DFT (PBEsol) run on La2Pd2ZnSn (No. 7), (100)-plane biaxial strain: -1.2% finished: lattice constant a = 6.067 Å, lattice constant b = 5.795 Å, lattice constant c = 8.501 Å, density = 8.222 g/cm³, mean distance to the nearest neighbour = 2.688 Å, shortest distance from La to its first shell of neighbours = 2.925 Å
DFT (PBEsol) run on TaW2Mo3N6 (No. 156), (11-20)-plane biaxial strain: -0.75% finished: lattice constant a = 2.945 Å, lattice constant c = 18.57 Å, density = 10.86 g/cm³, mean distance to the nearest neighbour = 1.961 Å, shortest distance from Mo to its first shell of neighbours = 1.942 Å, longest distance from Mo to its first shell of neighbours = 2.050 Å
DFT (PBEsol) run on CdZn4Te5 (No. 119), under 4 GPa finished: lattice constant a = 4.242 Å, lattice constant c = 30.20 Å, density = 6.186 g/cm³, mean distance to the nearest neighbour = 2.588 Å, shortest distance from Te to its first shell of neighbours = 2.570 Å, longest distance from Te to its first shell of neighbours = 2.726 Å
DFT (PBEsol) run on Cd3Se2Te (No. 156), ε_[0001] = +1.5%, uniaxial finished: lattice constant a = 4.382 Å, lattice constant c = 10.95 Å, density = 5.682 g/cm³, mean distance to the nearest neighbour = 2.671 Å, shortest distance from Se to its first shell of neighbours = 2.638 Å, longest distance from Se to its first shell of neighbours = 2.670 Å